| Crystal | System | Theory | Remark | Result |
|---|---|---|---|---|
| a bilayer of HfSSe (S-Hf-Se from the bottom) on HfS2 in AbC BaC stacking | sites lettered from the bottom, anions in capitals, strained to a common lattice | HSE06 on r2SCAN+rVV10 geometries | not checked against measurements | valence band maximum relative to the vacuum above (at Γ) -6.285 eV; share of the valence band maximum on layer 1 from the bottom 0.00 %; share of the valence band maximum on layer 2 from the bottom 100 %; conduction band minimum relative to the vacuum above (at M) -4.937 eV; share of the conduction band minimum on layer 1 from the bottom 90 %; share of the conduction band minimum on layer 2 from the bottom 10 % |
| bilayer of α-In2Se3-type Ga2Te3 (fourfold side down) in AbBcA CaAbC stacking | stacking listed bottom to top, anions in uppercase | DFT (LDA) | not checked against measurements; rough, as the gap is nearly or fully closed; a layer's own planes slip at some shifts, so it may keep its form only by symmetry | valence band maximum relative to the vacuum above -5.237 eV; conduction band minimum relative to the vacuum above -5.371 eV |
| NbOI2-type NbOF2 monolayer | relaxed from a polar initial structure | DFT (PBEsol) | not checked against measurements; another form is lower than the polar one | valence band maximum relative to the vacuum above -6.046 eV; conduction band minimum relative to the vacuum above -5.809 eV |
| HfSe2-supported ZrSSe layer (Se-Zr-S bottom to top) in AbC AbC registry | stacking sequence read from the bottom up, capital letters denote anions, lattice-matched by strain | DFT (LDA) | not checked against measurements; rough, as the gap is nearly or fully closed | valence band maximum relative to the vacuum above -5.558 eV; conduction band minimum relative to the vacuum above -5.417 eV |
| NbOI2-type HfOI2 monolayer | relaxed from a polar initial structure | DFT (LDA) | not checked against measurements; it has no polar well | valence band maximum relative to the vacuum above -5.732 eV; conduction band minimum relative to the vacuum above -4.728 eV |
| bilayer of H-MoSeTe (Te-Mo-Se from the bottom) on H-MoSeTe (Se-Mo-Te from the bottom) in AbA BcB stacking | stacking listed bottom to top, anions in uppercase | optB86b-vdW | not checked against measurements | valence band maximum relative to the vacuum above -5.663 eV; conduction band minimum relative to the vacuum above -4.509 eV |
| GaInS3 monolayer, α-In2Se3 structure, sulfur-gallium-sulfur-indium-sulfur from the bottom | polarization-flipped form with the fourfold metal on top, at the lattice of the polar form with the fourfold metal at the bottom | PBEsol with spin-orbit coupling | not checked against measurements | valence band maximum relative to the vacuum above (at 0.40 of the way from Γ to M) -5.697 eV; conduction band minimum relative to the vacuum above (at Γ) -4.114 eV |
| bilayer of H-WSTe (S-W-Te from the bottom) in AbA BaB stacking | stacking listed bottom to top, anions in uppercase | rev-vdW-DF2 | not checked against measurements; rough, as the gap is nearly or fully closed | valence band maximum relative to the vacuum above -3.343 eV; conduction band minimum relative to the vacuum above -3.265 eV |
| bilayer of WSiGeN4 (N-Si-N-W-N-Ge-N from the bottom) on MoSi2N4 in AbBcBbA BcCaCcB stacking | stacking sequence read from the bottom up, capital letters denote anions, lattice-matched by strain | HSE06 on r2SCAN+rVV10 geometries | not checked against measurements | valence band maximum relative to the vacuum above (at Γ) -5.994 eV; share of the valence band maximum on layer 1 from the bottom 4 %; share of the valence band maximum on layer 2 from the bottom 96 %; conduction band minimum relative to the vacuum above (at K) -4.043 eV; share of the conduction band minimum on layer 1 from the bottom 100 %; share of the conduction band minimum on layer 2 from the bottom 0.00 % |
| a parallel bilayer of MoSi2N4 in AbBcBbA BcCaCcB stacking | at -2% biaxial strain, sites lettered from the bottom, anions in capitals | DFT (LDA) | not checked against measurements | valence band maximum relative to the vacuum above -5.725 eV; conduction band minimum relative to the vacuum above -3.572 eV |
| parallel bilayer of CdI2-type ZnBr2 on SnS2 in AbC BcA stacking | stacking sequence read from the bottom up, capital letters denote anions, lattice-matched by strain | rev-vdW-DF2 with spin-orbit coupling | not checked against measurements | valence band maximum relative to the vacuum above (at 0.28 of the way from Γ to M) -6.887 eV; share of the valence band maximum on layer 1 from the bottom 93 %; share of the valence band maximum on layer 2 from the bottom 7 %; conduction band minimum relative to the vacuum above (at M) -5.419 eV; share of the conduction band minimum on layer 1 from the bottom 98 %; share of the conduction band minimum on layer 2 from the bottom 2 % |
| bilayer of MoSiGeN4 (N-Ge-N-Mo-N-Si-N from the bottom) on MoSi2N4 in AbBcBbA BcCaCcB stacking | stacking sequence read from the bottom up, capital letters denote anions, lattice-matched by strain | DFT (LDA) | not checked against measurements | valence band maximum relative to the vacuum above -4.760 eV; conduction band minimum relative to the vacuum above -3.921 eV |
| ZrSe2-supported ZrSSe layer (S-Zr-Se bottom to top) in AbC AbC registry | stacking sequence read from the bottom up, capital letters denote anions, lattice-matched by strain | DFT (LDA) | not checked against measurements; rough, as the gap is nearly or fully closed | valence band maximum relative to the vacuum above -5.653 eV; conduction band minimum relative to the vacuum above -5.540 eV |
| monolayer ZrSe2 on a polar monolayer of CuBiP2Se6 | √3×√3 on 1×1 cells, rotated by 30°, the polar layer strained to fit, the polar layer's dipole towards ZrSe2, which lies on its side with the Cu | optB86b-vdW | not checked against measurements | valence band maximum relative to the vacuum above -5.697 eV; conduction band minimum relative to the vacuum above -5.316 eV |
| a parallel bilayer of CdI2-type ZnCl2 on PtS2 in AbC AbC stacking | sites lettered from the bottom, anions in capitals, strained to a common lattice | r2SCAN+rVV10 | not checked against measurements | valence band maximum relative to the vacuum above (at 0.25 of the way from Γ to K) -6.455 eV; share of the valence band maximum on layer 1 from the bottom 97 %; share of the valence band maximum on layer 2 from the bottom 3 %; conduction band minimum relative to the vacuum above (at 0.46 of the way from Γ to M) -4.445 eV; share of the conduction band minimum on layer 1 from the bottom 99 %; share of the conduction band minimum on layer 2 from the bottom 1 % |
| a bilayer of boron phosphide on WSSe (Se-W-S from the bottom) in AbA Ca stacking | sites lettered from the bottom, anions in capitals, strained to a common lattice | optB86b-vdW | not checked against measurements | valence band maximum relative to the vacuum above -5.321 eV; conduction band minimum relative to the vacuum above -4.345 eV |